At the GGA-PBE level, hexagonal Y2Ni12As7 in #174 (+1% biaxial strain in the (0001) plane) shows an atomic volume of 14 Å^3/atom.
According to SevenNet-l3i5 (machine-learned potential), tetragonal Cu2HfVO4 in #123 (at 4 GPa) has an atomic volume of 10 Å^3/atom.
According to MACE-MPA-0 (machine-learned potential), CdZn3Se3Te in Cm has an atomic volume of 27 Å^3/atom.
According to GGA-PBE, trigonal ordered Mg0.25Hg0.75O in #156 has an atomic volume of 17 Å^3/atom.
According to GGA-PBE, tetragonal Pt2AgZn in #123 has an atomic volume of 16 Å^3/atom.
According to LDA, B4N3Sb in Pmm2 has an atomic volume of 13 Å^3/atom.
At the rev-vdW-DF2 level, orthorhombic ordered W0.75Mo0.25Se2 in #25 (+1.6% uniaxial strain along [100]) shows an atomic volume of 21 Å^3/atom.
At the MS2 level, orthorhombic ordered Ta0.375Nb0.625 in #47 shows an atomic volume of 18 Å^3/atom.
According to PET-OMAD-S (machine-learned potential), orthorhombic ordered Sn0.125Ge0.875 in #38 (-2% uniaxial strain along [100]) has an atomic volume of 24 Å^3/atom.
According to GGA-PBE, orthorhombic ordered Na0.25Cs0.75H in #47 has an atomic volume of 29 Å^3/atom.
At the PET-OMAD-S (machine-learned potential) level, cubic ordered Hf0.75Ti0.25N in #221 (-1.5% biaxial strain in the (001) plane) shows an atomic volume of 11 Å^3/atom.
At the GGA-PBEsol level, hexagonal Cs3AuTe in #194 (at 1 GPa) shows an atomic volume of 53 Å^3/atom.